Calculated properties

NbAsO4 (P-1); r2SCAN; modulus of elasticity in shear 38.0 GPa; Young's modulus 88.6 GPa; Poisson ratio 0.17; ρ_calc 4.65 g/cm³; bulk modulus of elasticity 41.4 GPa; universal elastic anisotropy index 0.90
CaBiAlO4 (Cmcm); r2SCAN; pressure coefficient of the band gap dE_g/dP -3.4 meV/GPa; calculated V(dE_g/dV) 0.33 eV; calculated V(∂Eg^dir/∂V) 0.39 eV; bulk modulus of elasticity 96.5 GPa